Simulation summary

r²SCAN+rVV10 predicts that Li(NH3)2Br (C2/c) has a hole effective mass m_h* at 17° from [001] of 4.7 m0, a hole effective mass at 17° from the normal to the bc plane of 12 m0 and a b-axis hole mass m_h,b of 16 m0.
r2SCAN meta-GGA predicts that Na2TiSe3 (C2/m) has a m_h* along a of 0.27 m0, a b-axis hole mass m_h,b of 0.74 m0 and an out-of-plane hole effective mass (⊥ ab) of 5.1 m0.
r2SCAN meta-GGA predicts that SrAg2F8 (I422) has an in-plane (ab) hole effective mass of 2.9 m0 and a c-axis hole mass m_h,c of 13 m0.
r²SCAN+rVV10 gives KLiPb2Br6 (R3, no. 146) an in-plane (ab) hole effective mass of 0.75 m0 and a c-axis hole mass m_h,c of 0.77 m0.
r²SCAN+rVV10 gives RbLi2NbS4 (I-42m) an in-plane (ab) hole effective mass of 2.3 m0 and a c-axis hole mass m_h,c of 1.6 m0.
r²SCAN+rVV10 predicts that C8H12ClNO6 (P-1, no. 2) has a hole effective mass m_h* at 10° from [001] of 5.3 m0, an effective mass of holes at 13° to the ac-plane normal of 30 m0 and an effective hole mass along a direction 8° from the a axis of 48 m0.
r²SCAN+U predicts that CrSb(PO4)2 (P21/m, no. 11) has a b-axis hole mass m_h,b of 2.2 m0, a hole effective mass m_h* at 15° from [001] of 5.1 m0 and a hole effective mass at 15° from the normal to the bc plane of 30 m0.
r2SCAN meta-GGA gives TlPdIO6 (P312, no. 149) an in-plane (ab) hole effective mass of 1.4 m0 and a c-axis hole mass m_h,c of 0.40 m0.
r²SCAN+U gives Ca2MnNbO6 (P21/m) an effective hole mass along a direction 5° from the a axis of 2.9 m0, a b-axis hole mass m_h,b of 7.0 m0 and an effective mass of holes at 5° to the ab-plane normal of 31 m0.
r²SCAN+rVV10 predicts that Cs2PaOCl5 (I4mm, no. 107) has an in-plane (ab) hole effective mass of 14 m0 and a c-axis hole mass m_h,c of 5.1 m0.
r²SCAN+rVV10 gives RbIBrF (R3m, no. 160) an in-plane (ab) hole effective mass of 2.6 m0 and a c-axis hole mass m_h,c of 7.7 m0.
r²SCAN+rVV10 gives FrAsH (C2/m, no. 12) a b-axis hole mass m_h,b of 0.37 m0, an effective mass of holes at 17° to the ab-plane normal of 0.70 m0 and an effective hole mass along a direction 17° from the a axis of 2.0 m0.